{"compound": "pair of neutral Ga and Ta atoms in vacuum", "system": "lowest electronic state found", "method": "scalar-relativistic r²SCAN", "energy of the next electron configuration found above the lowest at 1.8 Å separation [eV]": 0.19, "energy of the next electron configuration found above the lowest at 2 Å separation [eV]": 0.04, "energy of the next electron configuration found above the lowest at 2.2 Å separation [eV]": 0.17, "energy of the next electron configuration found above the lowest at 2.4 Å separation [eV]": 0.02}
{"compound": "amorphous WO3 with 4.1 OH per nm² (a model of tungsten's native oxide)", "system": "inhibitor layer of butanethiol (bound by BuSH + OH* → C4H9S* + H2O), 1.46 nm² cell", "method": "r²SCAN+rVV10", "remark": "this method missed its lab check on layers' densities and losses; one patch of a glass that a learned potential made; this layer may not form", "reaction energy per newly adsorbed molecule as the surface density rises from 0 to 0.7 molecules/nm² [eV]": -0.11, "reaction energy per newly adsorbed molecule as the surface density rises from 0.7 to 1.4 molecules/nm² [eV]": 0.02, "reaction energy per newly adsorbed molecule as the surface density rises from 1.4 to 2 molecules/nm² [eV]": 0.08, "reaction energy per newly adsorbed molecule as the surface density rises from 2 to 2.7 molecules/nm² [eV]": 0.30, "reaction energy per newly adsorbed molecule as the surface density rises from 2.7 to 3.4 molecules/nm² [eV]": 0.39}